r2SCAN predicts that the (011) surface plane of orthorhombic Sn2Nb [Fddd] (Sn-terminated, with Nb, Sn, Sn and Nb beneath) has a shift of the outer Sn atoms toward the vacuum, relative to the slab midplane of -0.09 Å.
HSE06 predicts that Cl on O's site next to Mg on Zr's site in monoclinic ZrO2 [P21/c] has a metastable (3+/2+) level relative to the valence band maximum of 1.08 eV, a metastable (3+/2+) level's depth below the conduction band minimum of 4.13 eV, a metastable (0/-) level relative to the valence band maximum of 0.88 eV and a metastable (0/-) level's depth below the conduction band minimum of 4.33 eV.
PBE0 predicts that the Zr–S complex (ZrHf–SO) in monoclinic HfO2 has a pair binding energy ((S(O)-Zr(Hf)) (q = +4) formed from S(O) (q = +4) + Zr(Hf) (q = 0), positive if bound) of -0.03 eV, a pair binding energy ((S(O)-Zr(Hf)) (q = +2) formed from S(O) (q = +2) + Zr(Hf) (q = 0), positive if bound) of 0.04 eV, a pair binding energy ((S(O)-Zr(Hf)) (q = 0) formed from S(O) (q = 0) + Zr(Hf) (q = 0), positive if bound) of 0.04 eV and a pair binding energy ((S(O)-Zr(Hf)) (q = -1) formed from S(O) (q = -1) + Zr(Hf) (q = 0), positive if bound) of 0.32 eV.
DD-RSH-CAM gives As at an interstitial site (As(i)) in α-Si3N4 (remark: further charges may be stable) a (3+/2+) level relative to the valence band maximum of 1.15 eV, a (3+/2+) level's depth below the conduction band minimum of 6.15 eV, a (2+/+) level relative to the valence band maximum of 2.67 eV, a (2+/+) level's depth below the conduction band minimum of 4.62 eV, a (+/0) level relative to the valence band maximum of 3.31 eV and a (+/0) level's depth below the conduction band minimum of 3.99 eV.
DD-RSH-CAM gives a Sb-for-Ge substitution (SbGe) in monoclinic Cu2GeS3 (remark: further charges may be stable) a (0/-) level relative to the valence band maximum of 0.79 eV and a (0/-) level's depth below the conduction band minimum of 0.70 eV.
r²SCAN with HSE06 band edges predicts that Li on Sr's site in alpha-Sr3(PO4)2 [R-3m] (site 6c at 0 0 0.21, in the growth that favours it most) (remark: further charges may be stable) has a defect formation enthalpy with the Fermi energy at midgap of -0.80 eV.
r²SCAN+rVV10 predicts that the (111) surface plane of monoclinic TaCuBaS4 [P21/m] (CuS-terminated, with S and S beneath, from the bulk band edges) has an electron affinity χ of 3.96 eV.
r2SCAN predicts that a neutral Al vacancy (VAl) in orthorhombic AlPt2 [Pnma] (at the Al-rich extreme) has a formation energy of the unrelaxed defect of 3.36 eV and a total magnetic moment change ΔM of 0.0 μB.
r2SCAN gives the (111) surface plane of monoclinic BiLuO3 [C2/c] (terminated by half a plane of O, with Bi beneath) a position of filled surface states above the valence band edge of 0.13 eV and a mean tensile surface stress (τ11 + τ22)/2 of 0.5 N/m.
HSE06 predicts that tetragonal TmOI [P4/nmm] (remark: 4f levels left out) has a computed single-layer band gap of 4.35 eV.
r²SCAN+rVV10 predicts that monoclinic C12H10Mn2N4O10 [P21/c] has a layer thickness between outermost atomic planes of 8.15 Å, a basal spacing of the crystal of 6.29 Å and a shortest interlayer contact distance d_min of 1.78 Å.
r²SCAN+rVV10 with HSE06 band edges gives a N-for-S substitution (NS) in rhombohedral CuSbS3 [R-3] (optimal growth conditions for forming the defect) a defect formation enthalpy with the Fermi energy at midgap of 3.65 eV.
r2SCAN gives a random alloy of Pt3In0.5Mn0.5 [Pm-3m] a mean Pt–In NN distance of 2.83 Å and a mean Pt–Mn NN distance of 2.78 Å.
r²SCAN+U gives the (110) surface plane of tetragonal Nb2NiO6 [P42/mnm] (terminated by 2 O, with O beneath) a position of filled surface states above the valence band edge of 0.45 eV and a mean tensile surface stress (τ11 + τ22)/2 of 0.5 N/m.
HSE06 predicts that O vacancy in ZnGa3ON3 [P1] (site 1a at 0.48 0.48 0.7) (remark: further charges may be stable) has a (2+/0) level relative to the valence band maximum of 0.94 eV and a (2+/0) level's depth below the conduction band minimum of 1.68 eV.
DD-RSH-CAM gives a F vacancy (VF) in orthorhombic BaGeOF4 [Pbcm] (8e Wyckoff site, (x, y, z) = (0.32, 0.58, 0.52)) (remark: further charges may be stable) a (+/-) level relative to the valence band maximum of 6.52 eV and a (+/-) level's depth below the conduction band minimum of 2.78 eV.
r²SCAN with HSE06 band edges predicts that an Al-for-Mg substitution (AlMg) in CaIrO3-type MgGeO3 has a (+/0) level relative to the valence band maximum of 4.72 eV and a (+/0) level's depth below the conduction band minimum of 0.01 eV.
HSE06 gives the Zn–Be complex (ZnIn–BeIn) in cubic InP [F-43m] (remark: shallow levels aren't counted) a most negative stable charge state of -2 e.
r2SCAN gives the (20-1) surface plane of monoclinic Cr2NiSe4 [C2/m] (Se-terminated, with Cr beneath) a sphere-integrated magnetisation of the outermost chromium atoms of 2.77 μB and a sphere-integrated magnetisation of the outermost nickel atoms of 1.28 μB.
r2SCAN gives cubic CdO [Fm-3m] a distance to the convex hull of 0.0 meV atom⁻¹, a cohesive energy per atom of 3.21 eV/atom and a crystallographic density Dx of 8.18 g/cm^3. In the lab, it shows a cohesive energy of 148 kcal/mol and a density of 8.15 g/cm³ (rock-salt).
HSE06 gives a randomly mixed alloy of Sr2V0.25Mn0.75O4 [I4/mmm] a computed electronic band gap of 1.63 eV.
r²SCAN+rVV10 with HSE06 band edges gives H at an interstitial site (H(i)) in orthorhombic Ca2SrTe3 [Immm] (optimal growth conditions for forming the defect) a formation energy at the VBM for charge state +1 of 1.09 eV and a formation energy at the VBM for charge state -1 of 3.19 eV.
r²SCAN+U predicts that the (110) surface of Na5MnO4 [Pmn21] (ending in Na over Na and O, from the bulk band edges) has an IP of 1.89 eV.
r²SCAN+rVV10 with HSE06 band edges predicts that a S vacancy (VS) in monoclinic SnHgAg2Te3S [Cm] (optimal growth conditions for forming the defect) (remark: further charges may be stable) has a defect formation enthalpy with the Fermi energy at midgap of 1.19 eV.